DFT results

Ag4PbMg7Ga4Se16 (space group P1)
functional: HSEsol
computed energy gap: 1.62 eV

CsLa5Ni12Ge12 (space group P4/mmm)
functional: r2SCAN meta-GGA
elongation of the Wulff shape: 1
Wulff shape flatness: 3.71
percentage of total facet area from the dominant form in the equilibrium morphology: 65 %
⟨γ⟩_Wulff: 0.58 J/m^2
5 nm particle formation energy: -0.450 eV atom⁻¹
ECS sphericity: 0.69

BaAl2As2 (space group P63/mmc)
functional: DFT-LDA
net spin moment: 0.00 μ_B/atom

Pt2Te3 (space group R-3m), (0001) face
functional: r2SCAN+D4
work function: 4.62 eV

Zn4PS2I (space group I-4)
functional: QSGW with the vertex
QP energy gap at the vertex-corrected QSGW level: 3.14 eV
smallest direct gap in vertex-corrected quasiparticle self-consistent GW: 3.14 eV

Li8Sn11RuBr32 (space group P1)
functional: HSEsol
formation energy per atom: -1.01 eV atom⁻¹

ScCoC (space group P42/mmc)
functional: r2SCAN meta-GGA
density: 4.93 g/cm^3
energy of cohesion: 5.84 eV atom⁻¹
DOS at the Fermi level: 0.385 per eV per atom

Li4CdGe2Te3Se4 (space group C2)
functional: r2SCAN+rVV10
density: 4.41 g/cm^3
energy relative to competing phases: 20 meV atom⁻¹
energy of cohesion: 3.20 eV atom⁻¹

K3La(O2)3 (space group P213)
functional: HSEsol
net spin moment: 0.00 μ_B/atom

Na4PtHf4N6 (space group P2/m)
functional: r2SCAN meta-GGA
bulk modulus: 98 GPa

AcCu3 (space group Immm), (110) surface
functional: r2SCAN+rVV10
work function: 2.94 eV

BaY2MnO5 (space group Pnma)
functional: r2SCAN+U
formation energy per atom: -3.29 eV atom⁻¹